With rev-vdW-DF2, we obtain for supported Nb_5 cluster on bare β-phase Si$_{3}$N$_{4}$(0001) (putative global minimum, unreacted with the surface) (remark: the same calculation in r2SCAN+rVV10 missed its lab check; an atom lies within the surface; rests on an intact structure that is metastable against reacting with the surface; a cluster reacted with the surface in this method; the surface is metastable, as it has a lower form; the flat form isn't level) a binding energy per atom against isolated adatoms (positive if bound) of -0.34 eV and an energy to detach one atom as an isolated adatom of -0.91 eV.